First-principles data

Within r2SCAN+rVV10, Ca<sub>3</sub>BN<sub>3</sub> (P4/mmm) is found to have an energy separation to the next conduction band at the CBM of 0.90 eV, a minimum VB1–VB2 splitting over states near the VBM of 0.00 eV, a smallest principal effective mass of holes of 0.54 m_0, a splitting between the spin-up and spin-down valence band maxima of 0.00 eV and an energy separation to the next band at the valence band maximum of 0.00 eV.
Li<sub>2</sub>ZnSiSe<sub>4</sub> (I-42m) was studied in r2SCAN+rVV10, where its energy separation to the next conduction band at the CBM equals 0.61 eV, its minimum VB1–VB2 splitting over states near the VBM equals 0.40 eV, its smallest principal effective mass of holes equals 0.79 m_0, its splitting between the spin-up and spin-down valence band maxima equals 0.00 eV and its energy separation to the next band at the valence band maximum equals 0.43 eV.
Within r2SCAN+rVV10, CaAl<sub>2</sub>Se<sub>2</sub>S<sub>2</sub> (R-3m) is found to have an energy separation to the next conduction band at the CBM of 0.48 eV, a minimum VB1–VB2 splitting over states near the VBM of 0.00 eV, a smallest principal effective mass of holes of 1.12 m_0, a splitting between the spin-up and spin-down valence band maxima of 0.00 eV and an energy separation to the next band at the valence band maximum of 0.00 eV.
NaBiO<sub>3</sub> (sodium bismuth oxide) (Pnma) was studied in r²SCAN, where its energy separation to the next conduction band at the CBM equals 1.86 eV, its minimum VB1–VB2 splitting over states near the VBM equals 0.00 eV, its smallest principal effective mass of holes equals 3.93 m_0, its highest hole effective mass in any crystal direction equals 8.81 m_0, its splitting between the spin-up and spin-down valence band maxima equals 0.00 eV and its energy separation to the next band at the valence band maximum equals 0.04 eV.
Within r2SCAN+rVV10, MgHg<sub>3</sub>S<sub>4</sub> (magnesium mercury sulfide) (P-43m) is found to have an energy separation to the next conduction band at the CBM of 2.56 eV, a minimum VB1–VB2 splitting over states near the VBM of 0.00 eV, a smallest principal effective mass of holes of 0.93 m_0, a highest hole effective mass in any crystal direction of 0.93 m_0, a splitting between the spin-up and spin-down valence band maxima of 0.00 eV and an energy separation to the next band at the valence band maximum of 0.00 eV.
Sc<sub>2</sub>(SeO<sub>3</sub>)<sub>2</sub>(SeO<sub>4</sub>) (P2<sub>1</sub>/c) was studied in r2SCAN+rVV10, where its energy separation to the next conduction band at the CBM equals 0.05 eV, its minimum VB1–VB2 splitting over states near the VBM equals 0.00 eV, its smallest principal effective mass of holes equals 2.71 m_0, its highest hole effective mass in any crystal direction equals 32.45 m_0, its splitting between the spin-up and spin-down valence band maxima equals 0.00 eV and its energy separation to the next band at the valence band maximum equals 0.03 eV.
Within r²SCAN, orthorhombic SrSnO<sub>3</sub> (Pnma) is found to have an energy separation to the next conduction band at the CBM of 3.16 eV, a minimum VB1–VB2 splitting over states near the VBM of 0.00 eV, a smallest principal effective mass of holes of 1.92 m_0, a highest hole effective mass in any crystal direction of 2.34 m_0, a splitting between the spin-up and spin-down valence band maxima of 0.00 eV and an energy separation to the next band at the valence band maximum of 0.00 eV.
Within r²SCAN, chalcopyrite MgSiAs<sub>2</sub> is found to have an energy separation to the next conduction band at the CBM of 0.67 eV, a minimum VB1–VB2 splitting over states near the VBM of 0.20 eV, a smallest principal effective mass of holes of 0.27 m_0, a highest hole effective mass in any crystal direction of 0.56 m_0, a splitting between the spin-up and spin-down valence band maxima of 0.00 eV and an energy separation to the next band at the valence band maximum of 0.28 eV.
Li<sub>2</sub>TiCl<sub>6</sub> (lithium titanium chloride) (P-31m) was studied in r2SCAN+rVV10, where its energy separation to the next conduction band at the CBM equals 0.15 eV, its minimum VB1–VB2 splitting over states near the VBM equals 0.07 eV, its smallest principal effective mass of holes equals 0.65 m_0, its highest hole effective mass in any crystal direction equals 5.35 m_0, its splitting between the spin-up and spin-down valence band maxima equals 0.00 eV and its energy separation to the next band at the valence band maximum equals 0.18 eV.
corundum-type In<sub>2</sub>S<sub>3</sub> was studied in r2SCAN+rVV10, where its energy separation to the next conduction band at the CBM equals 1.65 eV, its minimum VB1–VB2 splitting over states near the VBM equals 0.08 eV, its smallest principal effective mass of holes equals 0.94 m_0, its highest hole effective mass in any crystal direction equals 1.05 m_0, its splitting between the spin-up and spin-down valence band maxima equals 0.00 eV and its energy separation to the next band at the valence band maximum equals 0.25 eV.
MgSiO<sub>3</sub> (Pm-3m) was studied in r²SCAN, where its energy separation to the next conduction band at the CBM equals 2.63 eV, its minimum VB1–VB2 splitting over states near the VBM equals 0.00 eV, its smallest principal effective mass of holes equals 1.44 m_0, its highest hole effective mass in any crystal direction equals 1.44 m_0, its splitting between the spin-up and spin-down valence band maxima equals 0.00 eV and its energy separation to the next band at the valence band maximum equals 0.00 eV.
Within r²SCAN, rubicline (RbAlSi<sub>3</sub>O<sub>8</sub>) is found to have an energy separation to the next conduction band at the CBM of 2.57 eV, a minimum VB1–VB2 splitting over states near the VBM of 0.08 eV, a smallest principal effective mass of holes of 3.44 m_0, a splitting between the spin-up and spin-down valence band maxima of 0.00 eV and an energy separation to the next band at the valence band maximum of 0.15 eV.
SnGe<sub>2</sub>O<sub>6</sub> (P4<sub>2</sub>/mnm) was studied in r2SCAN+rVV10, where its energy separation to the next conduction band at the CBM equals 3.08 eV, its minimum VB1–VB2 splitting over states near the VBM equals 0.41 eV, its smallest principal effective mass of holes equals 1.33 m_0, its highest hole effective mass in any crystal direction equals 1.91 m_0, its splitting between the spin-up and spin-down valence band maxima equals 0.00 eV and its energy separation to the next band at the valence band maximum equals 0.80 eV.
α-HgS was studied in r2SCAN+rVV10, where its energy separation to the next conduction band at the CBM equals 2.03 eV, its minimum VB1–VB2 splitting over states near the VBM equals 0.00 eV, its smallest principal effective mass of holes equals 1.39 m_0, its highest hole effective mass in any crystal direction equals 2.99 m_0, its splitting between the spin-up and spin-down valence band maxima equals 0.00 eV and its energy separation to the next band at the valence band maximum equals 0.27 eV.
SnO<sub>2</sub> (tin oxide) (P-3m1) was studied in r2SCAN+rVV10, where its energy separation to the next conduction band at the CBM equals 4.15 eV, its minimum VB1–VB2 splitting over states near the VBM equals 0.00 eV, its smallest principal effective mass of holes equals 1.51 m_0, its highest hole effective mass in any crystal direction equals 6.51 m_0, its splitting between the spin-up and spin-down valence band maxima equals 0.00 eV and its energy separation to the next band at the valence band maximum equals 0.99 eV.
cubic In<sub>2</sub>Ge<sub>2</sub>O<sub>7</sub> was studied in r²SCAN, where its energy separation to the next conduction band at the CBM equals 3.38 eV, its minimum VB1–VB2 splitting over states near the VBM equals 0.00 eV, its smallest principal effective mass of holes equals 4.03 m_0, its highest hole effective mass in any crystal direction equals 4.03 m_0, its splitting between the spin-up and spin-down valence band maxima equals 0.00 eV and its energy separation to the next band at the valence band maximum equals 0.00 eV.
Within r²SCAN, Al<sub>4</sub>CON<sub>2</sub> (I-42m) is found to have an energy separation to the next conduction band at the CBM of 0.60 eV, a minimum VB1–VB2 splitting over states near the VBM of 0.48 eV, a smallest principal effective mass of holes of 0.67 m_0, a highest hole effective mass in any crystal direction of 1.46 m_0, a splitting between the spin-up and spin-down valence band maxima of 0.00 eV and an energy separation to the next band at the valence band maximum of 0.67 eV.
Ti3O3N2 (Cmcm) was studied in r²SCAN, where its energy separation to the next conduction band at the CBM equals 0.20 eV, its minimum VB1–VB2 splitting over states near the VBM equals 0.35 eV, its smallest principal effective mass of holes equals 0.78 m_0, its highest hole effective mass in any crystal direction equals 1.67 m_0, its splitting between the spin-up and spin-down valence band maxima equals 0.00 eV and its energy separation to the next band at the valence band maximum equals 0.45 eV.
monoclinic Lu2O3 (C2/m) was studied in r²SCAN, where its energy separation to the next conduction band at the CBM equals 0.96 eV, its minimum VB1–VB2 splitting over states near the VBM equals 0.00 eV, its smallest principal effective mass of holes equals 1.98 m_0, its highest hole effective mass in any crystal direction equals 4.52 m_0, its splitting between the spin-up and spin-down valence band maxima equals 0.00 eV and its energy separation to the next band at the valence band maximum equals 0.06 eV.
Within r²SCAN, Bi12OsO20 (I23) is found to have an energy separation to the next conduction band at the CBM of 0.18 eV, a minimum VB1–VB2 splitting over states near the VBM of 0.00 eV, a smallest principal effective mass of holes of 5.55 m_0, a highest hole effective mass in any crystal direction of 5.55 m_0, a splitting between the spin-up and spin-down valence band maxima of 0.00 eV and an energy separation to the next band at the valence band maximum of 0.09 eV.
Within r²SCAN, In2TiO5 (Pnma) is found to have an energy separation to the next conduction band at the CBM of 1.04 eV, a minimum VB1–VB2 splitting over states near the VBM of 0.00 eV, a smallest principal effective mass of holes of 3.40 m_0, a highest hole effective mass in any crystal direction of 17.75 m_0, a splitting between the spin-up and spin-down valence band maxima of 0.00 eV and an energy separation to the next band at the valence band maximum of 0.00 eV.
Sn<sub>2</sub>Sb<sub>2</sub>Te<sub>4</sub>S (P-3m1) was studied in r2SCAN+rVV10, where its energy separation to the next conduction band at the CBM equals 0.28 eV, its minimum VB1–VB2 splitting over states near the VBM equals 0.61 eV, its smallest principal effective mass of holes equals 0.08 m_0, its highest hole effective mass in any crystal direction equals 0.19 m_0, its splitting between the spin-up and spin-down valence band maxima equals 0.00 eV and its energy separation to the next band at the valence band maximum equals 0.79 eV.
behoite (Be(OH)<sub>2</sub>) was studied in r²SCAN, where its energy separation to the next conduction band at the CBM equals 3.12 eV, its minimum VB1–VB2 splitting over states near the VBM equals 0.00 eV, its smallest principal effective mass of holes equals 3.04 m_0, its highest hole effective mass in any crystal direction equals 5.58 m_0, its splitting between the spin-up and spin-down valence band maxima equals 0.00 eV and its energy separation to the next band at the valence band maximum equals 0.05 eV.
Within r2SCAN+rVV10, In<sub>2</sub>SnTe (indium tin telluride) (I-42d) is found to have an energy separation to the next conduction band at the CBM of 1.41 eV, a minimum VB1–VB2 splitting over states near the VBM of 0.00 eV, a smallest principal effective mass of holes of 0.46 m_0, a highest hole effective mass in any crystal direction of 0.50 m_0, a splitting between the spin-up and spin-down valence band maxima of 0.00 eV and an energy separation to the next band at the valence band maximum of 0.03 eV.
TiW<sub>2</sub>O<sub>8</sub> (titanium tungsten oxide) (C2/c) was studied in r²SCAN, where its energy separation to the next conduction band at the CBM equals 0.51 eV, its minimum VB1–VB2 splitting over states near the VBM equals 0.02 eV, its smallest principal effective mass of holes equals 1.82 m_0, its highest hole effective mass in any crystal direction equals 5.28 m_0, its splitting between the spin-up and spin-down valence band maxima equals 0.00 eV and its energy separation to the next band at the valence band maximum equals 0.12 eV.
Within r²SCAN, TiSb<sub>12</sub>O<sub>20</sub> (I23) is found to have an energy separation to the next conduction band at the CBM of 0.00 eV, a minimum VB1–VB2 splitting over states near the VBM of 0.00 eV, a smallest principal effective mass of holes of 1.68 m_0, a highest hole effective mass in any crystal direction of 1.68 m_0, a splitting between the spin-up and spin-down valence band maxima of 0.00 eV and an energy separation to the next band at the valence band maximum of 0.00 eV.
MgIn<sub>2</sub>Se<sub>2</sub>S<sub>2</sub> (R-3m) was studied in r2SCAN+rVV10, where its energy separation to the next conduction band at the CBM equals 1.16 eV, its minimum VB1–VB2 splitting over states near the VBM equals 0.00 eV, its smallest principal effective mass of holes equals 1.88 m_0, its highest hole effective mass in any crystal direction equals 25.94 m_0, its splitting between the spin-up and spin-down valence band maxima equals 0.00 eV and its energy separation to the next band at the valence band maximum equals 0.21 eV.
bixbyite In<sub>2</sub>O<sub>3</sub> (Ia-3) was studied in r²SCAN, where its energy separation to the next conduction band at the CBM equals 4.43 eV, its minimum VB1–VB2 splitting over states near the VBM equals 0.00 eV, its smallest principal effective mass of holes equals 5.52 m_0, its highest hole effective mass in any crystal direction equals 5.52 m_0, its splitting between the spin-up and spin-down valence band maxima equals 0.00 eV and its energy separation to the next band at the valence band maximum equals 0.01 eV.
laurionite-type Sr(OH)I was studied in r²SCAN, where its energy separation to the next conduction band at the CBM equals 0.43 eV, its minimum VB1–VB2 splitting over states near the VBM equals 0.00 eV, its smallest principal effective mass of holes equals 0.41 m_0, its highest hole effective mass in any crystal direction equals 10.13 m_0, its splitting between the spin-up and spin-down valence band maxima equals 0.00 eV and its energy separation to the next band at the valence band maximum equals 0.07 eV.
Within r2SCAN+rVV10, Ag<sub>2</sub>CdGeS<sub>4</sub> (Pmn2<sub>1</sub>) is found to have an energy separation to the next conduction band at the CBM of 1.24 eV, a minimum VB1–VB2 splitting over states near the VBM of 0.01 eV, a smallest principal effective mass of holes of 0.39 m_0, a highest hole effective mass in any crystal direction of 2.19 m_0, a splitting between the spin-up and spin-down valence band maxima of 0.00 eV and an energy separation to the next band at the valence band maximum of 0.06 eV.
Within r2SCAN+rVV10, As2 Cd1 Ge1 K1 (P-1, No. 2) is found to have an energy separation to the next conduction band at the CBM of 0.51 eV, a minimum VB1–VB2 splitting over states near the VBM of 0.27 eV, a smallest principal effective mass of holes of 0.37 m_0, a highest hole effective mass in any crystal direction of 35.72 m_0, a splitting between the spin-up and spin-down valence band maxima of 0.00 eV and an energy separation to the next band at the valence band maximum of 0.43 eV.
Within r²SCAN, Ca<sub>5</sub>(PO<sub>4</sub>)<sub>3</sub>F (P6<sub>3</sub>/m) is found to have an energy separation to the next conduction band at the CBM of 0.65 eV, a minimum VB1–VB2 splitting over states near the VBM of 0.00 eV, a smallest principal effective mass of holes of 6.94 m_0, a highest hole effective mass in any crystal direction of 15.54 m_0, a splitting between the spin-up and spin-down valence band maxima of 0.00 eV and an energy separation to the next band at the valence band maximum of 0.08 eV.